Simulation summary

[r²SCAN+rVV10] otherwise clean, siloxane-terminated (0001) surface of α-quartz SiO2 at an adsorbed HCl coverage of 0.7 nm⁻², 1.44 nm² cell (remark: a rebuilt layer, which a real surface needn't reach): ⟨q_Bader⟩ before modification, surface O sites taking up 1 added H = -1.68 e, mean QTAIM (Bader) atomic charge of surface O in the modified surface, 1 added H attached = -1.50 e, d_bb(O–Si), mean over intact back bonds, before modification, surface O bonded to 1 added H = 1.623 Å, d_bb(O–Si), mean over intact back bonds, after modification, surface O bonded to 1 added H = 1.600 Å
[r²SCAN+rVV10] a 3-atom Rh cluster on Si(111), with one CH3 on each top Si atom, lowest form found, unreacted with the surface (remark: this method missed its lab check; may include a change of the surface itself; an atom lies within the surface; includes the cost of raising sunken adatoms to the surface; rests on an intact structure that is metastable against reacting with the surface): reaction energy for cluster(N) → cluster(N−1) + isolated adatom, all adsorbed = -1.57 eV
[ωB97M-V/SMD//B3LYP-D4 with 12 explicit outer waters plus a DLPNO-CCSD(T) correction found without them] formation of [Ru(C3H4N2)(H2O)5]²⁺ from [Ru(H2O)6]²⁺ and C3H4N2 in aqueous solution with release of H2O, ligand, in any protonation state: imidazole (remark: the same calculation in ωB97M-V/SMD missed its lab check; the method's mean absolute error on like measurements is 2.3 log units; a structure keeps a stray imaginary mode): log10 of the stability constant at 25 °C = 10.7
[r²SCAN+rVV10] isolated slab with 8 metal-atom layers built from bulk ferroelectric Pca21 HfO2 in the (110) orientation, polar axis c, with 3 × (O replaced by 2 F) on each face per 36 Å² cell (remark: not checked against measurements; it may have no barrier to the lower form; only metastable): ⟨q_Bader⟩ of cations in cation layer 1 (surface layer = 1, average of both faces) = 2.72 e, ⟨q_Bader⟩ of cations in cation layer 2 (surface layer = 1, average of both faces) = 2.70 e, ⟨q_Bader⟩ of cations in cation layer 3 (surface layer = 1, average of both faces) = 2.68 e, ⟨q_Bader⟩ of cations in cation layer 4 (surface layer = 1, average of both faces) = 2.66 e
[PBEsol (partly with r²SCAN force constants) + T-matrix and Boltzmann transport] cubic InP in F-43m, no. 216, phosphorus monovacancy (V_P), charge +3, no free-carrier scattering, 1e20 defects/cm³ (remark: the same calculation in r2SCAN missed its lab check on dopants that give free carriers; the defect's scattering is probably a little low; a lower structure may have been missed; this charge state may not be the stable one): lattice thermal conductivity (LTC) at T = 200 K = 17.7 W/(m·K), lattice thermal conductivity (LTC) at T = 400 K = 10.7 W/(m·K), lattice thermal conductivity (LTC) at T = 600 K = 7.70 W/(m·K)
[CCSD(T)//ωB97X-D3(BJ)] gas-phase RuCl2(CO) fragmenting into RuCl(CO) and atomic chlorine (remark: not checked against measurements; a ground state's spin is unsure): D_0 = 3.33 eV
[DFT-r2SCAN] O vacancy in amorphous Ga–Zn–O with a cation ratio Ga:Zn of 1:1, 162-atom sample no. 6, Fermi level at the conduction band minimum, against ½O2 (remark: a learned potential made the glass; not checked against measurements): E_f + E_m (lowest formation energy, long-range migration barrier), q = +2 = 4.64 eV
[RPBE ΔSCF on r²SCAN+rVV10 geometries] adsorbate-free Ru(0001), O atom (bonded to C and Si, and to Ru of the surface; one of 3 alike) of intact adsorbed Si(OEt)4, coverage 0.99 per nm² (remark: its lab check passed, but had no case like this; the hole is probably overscreened in this small cell): binding energy E_b of the oxygen 1s level with respect to the Fermi energy after calibration to one experimental line = 533.06 eV
[r²SCAN+rVV10//rev-vdW-DF2] surface reaction CH2CHCHCH2* + O* ⟶ CH2CHCHCH* + OH* on the Rh(111) slab (remark: not checked against measurements; the slab's lower magnetic state isn't used): reaction energy relative to isolated adsorbed species, without coadsorbate interactions = 0.15 eV
[DD-PBE0] substitutional N at the O site in a-InGaZnO with In:Ga:Zn = 4:1:1, at an O site originally bonded to Ga at 1.98 Å, Zn at 2.05 Å, In at 2.11 Å, In at 2.21 Å (remark: a learned potential made the glass; not checked against measurements, and a related check on crystals missed; a single hole may be bound too weakly; one site in one model; may include the glass's own relaxation; includes a lasting rearrangement of the glass): (0/+) defect level below the bottom of the conduction band = 0.40 eV, (0/+) defect level above the top of the valence band = 2.65 eV
[DD-PBE0] low-density a-InGaZnO4 containing one V_O, ρ = 5.53 g cm⁻³, 168-atom sample no. 2, Fermi level at the conduction band minimum, against ½O2 (remark: a learned potential made the glass; not checked against measurements): E_f + E_m (lowest formation energy, long-range migration barrier), q = +2 = 5.09 eV
[r²SCAN-D4//ωB97X-D3(BJ)] gas-phase protolysis NiCp2 + HI → NiCpI + CpH (remark: the same calculation in ωB97M-V missed its lab check on activation energies): enthalpy barrier at 298 K with respect to the free reactants on the triplet potential energy surface = 51.6 kJ/mol
[DFT-HSE06] cuprite Cu2O, oxygen-site nitrogen, in its lowest form at each charge (remark: the supercell may bias an open shell's anisotropy; not checked against measurements): algebraically smallest eigenvalue of P_ij, the elastic dipole tensor, in the +1 charge state with E_F at the valence-band edge (positive if the crystal expands) = -1.9 eV, intermediate principal double-force moment of the defect (elastic dipole, positive = expansive), charge +1, Fermi level at the top of the valence band = -1.8 eV, largest principal value of the elastic dipole tensor in charge state +1 with the Fermi level at the VBM (positive for lattice expansion) = 0.4 eV
[B3LYP-D4/C-PCM] the transition state in the aqueous oxidation of the Si-Si bond of SiH(GeH3)(SiH3)-SiH3 (a cluster model of SiGe) by peracetic acid, 3 further explicit waters, etchant at 1 mol/L, one-step oxidation; at this point: 2 Si-O bonds form, Si-Si breaks, O-O breaks and 4 H transfers: distance between the central Si and the leaving Si = 2.434 Å, absolute value of the imaginary frequency = 492 1/cm, silicon–oxygen separation along the forming bond = 2.629 Å, forming bond–leaving group bond angle = 42 deg
[LAK on r²SCAN geometries] amorphous In-Ga-Zn oxide (In:Ga:Zn = 4:2:3), O atom (bonded to 1 In and 3 Zn; 3.90 Å from the defect) at an O vacancy (charge +2; the missing O was bonded to 3 In and 1 Ga; nearest metals In at 2.0 Å, In at 2.4 Å, In at 2.7 Å, Ga at 2.9 Å and In at 3.2 Å) (remark: such values missed their lab check; a learned potential made the glass): nuclear quadrupole coupling constant C_Q of ¹⁷O = -2.11 MHz
[transition-state theory on r²SCAN+rVV10] amorphous carbon-doped silicon oxide (SiCOH) with a methyl/Si molar ratio of two thirds (represented by Si27C18O45H54), reaction Si-CH3 + H2S → Si-SH + CH4 of one molecule with one Si-CH3 bond, at one 1.84 Å bond picked as typical, with the attacked Si bonded to 3 O and 1 C, and the leaving C to 3 H and 1 Si at angles of 111°, 111° and 111° to the bond (remark: not checked against measurements; the glass is a bond-switching model; may be several orders of magnitude too high; no tunnelling or back reaction): log10 of the rate constant in s⁻¹ from the pre-reaction complex at 25 °C = -26.3, base-10 logarithm of the per-bond reaction rate in s⁻¹ under equilibrium with the gas phase (p = 1 bar, T = 25 °C) = -33.0